Simulation summary

Within r2SCAN+rVV10, TiO2 in the anatase structure with 1 Ti vacancy accompanying 2 Ti-site W per 16 formula units (space group C2, fully optimized lattice, most stable atomic arrangement found) (remark: not checked against measurements) is found to have an average length of the bonds to titanium of 1.942 Å, an effective coordination number of Ti of 5.8, an average length of the bonds to tungsten of 1.871 Å and an effective coordination number of W of 5.1.